1. CsScCdCl6 [No. 149], (11-20) facet, t_film = 6.7 Å: HSE06 theoretical band gap 5.2 eV